Simulation summary

With DD-PBE0, we obtain for O_i in low-density a-InGaZnO4 (ρ = 5.53 g/cm³) (at a site where it rests at charge 0 as a peroxide ion, with O bonded to Ga at 1.86 Å, and O bonded to Zn at 2.12 Å, Zn at 2.14 Å, In at 2.22 Å, Fermi level at the conduction band minimum, against ½O2) (remark: a learned potential made the glass; not checked against measurements, and a related check on crystals missed; a single hole may be bound too weakly; one site in one model) a formation energy (charge -1) of 0.30 eV.
Calculations on CH2NH2 on the mixed cobalt/silicon-terminated CoSi (100) surface with RPBE//rev-vdW-DF2 (remark: the same calculation in rev-vdW-DF2 missed its lab check) yield a formation energy (against CH4(g), NH3(g) and H2(g)) of 1.00 eV.
Calculations on CH2CHCH* on Mo(110) with RPBE//rev-vdW-DF2 (remark: the same calculation in rev-vdW-DF2 missed its lab check) yield a formation energy (against CH4(g) and H2(g)) of 2.65 eV.
With r²SCAN+rVV10//rev-vdW-DF2, we obtain for Ru(cyclo[CCHCHCHCHCH]) adsorbed on Ru(10-15) (remark: the same calculation in rev-vdW-DF2 missed its lab check) a formation energy (against Ru(s), CH4(g) and H2(g)) of 5.29 eV.
With rev-vdW-DF2, we obtain for CH3N(C)CH2CNCH3* on Ni(111) (remark: this method missed its lab check) a formation energy (against CH4(g), NH3(g) and H2(g)) of 4.95 eV.
With r²SCAN, we obtain for F interstitial in 1:1:4 (In:Ga:Zn) amorphous In-Ga-Zn oxide (site of a twofold-coordinated fluoride anion at charge -1, F–Zn and F–In distances of 1.92 and 2.11 Å respectively, Fermi energy at the conduction band edge, with respect to ½F2) (remark: a learned potential made the glass; not checked against measurements; one site in one model) a formation energy (charge -1) of -2.97 eV.
Calculations on CH2C(O)CHC(CH2)O* on Rh(211) with optB88-vdW//rev-vdW-DF2 (remark: the same calculation in rev-vdW-DF2 missed its lab check) yield a formation energy (against CH4(g), H2O(g) and H2(g)) of 4.15 eV.
Calculations on N(CH3)2 adsorbed on Si-terminated C54-TiSi2(111) with optB88-vdW//rev-vdW-DF2 (remark: the same calculation in rev-vdW-DF2 missed its lab check) yield a formation energy (against CH4(g), NH3(g) and H2(g)) of 0.92 eV.